Within DFT-r2SCAN, orthorhombic Eu₂YTaO₇ [#63] is found to have a first-neighbor distance r(Ta–O) of 1.98 angstrom, a first-neighbor distance r(Eu–O) of 2.23 angstrom and a first-neighbor distance r(Y–O) of 2.31 angstrom.